Task: estimate the r2SCAN+rVV10 result for (111)-oriented polar orthorhombic HfO$_{2}$ (space group Pca2_1) between short-circuited (0001)-oriented ruthenium electrodes (6 cation planes thick, hcp Ru strained to fit the film, abrupt single-domain model, polarization counted from cubic fluorite, with 1/2 O added and 1/2 H added for each outermost cation at its top interface, polarized away from the top interface, at the interface that the polarization points away from) (remark: not checked against measurements).
Answer: areal density of O-H bonds 2.2 per nm², shortest length of O-H bonds 1.00 Å and mean length of O-H bonds 1.00 Å